Ti4NbN5 in R-3m was studied in DFT-PBE, where its mean density of states in a window of roughly ±0.2 eV centred on EF equals 0.434 states/eV per atom. Mo2Ru2CAs3 in P3m1, #156 was studied in DFT-r2SCAN, where its mean density of states in a window of roughly ±0.2 eV centred on EF equals 0.896 states/eV per atom.